When the MnP-type NiSi (001) surface (14.0 Å thick film) is calculated with PBEsol, the density of states within about 0.2 eV of the Fermi level is 0.406 states/eV per atom. When zinc replacing boron in orthorhombic BAl3As4 [#38] (1 in 4) is calculated with PBE (remark: doubtful: it includes the strain energy of another functional's geometry), the substitution energy is -1.52 eV. We ran r2SCAN on the (11-20) surface of In2Ga2PAs3 [R3m] (10.2 Å film) and found that its electron affinity is 4.11 eV. When a neutral P-on-Al antisite (P_Al) (next to 2 As, 1 P and 1 Sb) in orthorhombic Al4PAs2Sb [Pmm2, orthorhombic] (periodic cell with 32 atoms) is calculated with r2SCAN, the mean outward shift of the defect site's first shell of neighbours is 0.059 Å and the largest shift of a host atom is 0.135 Å.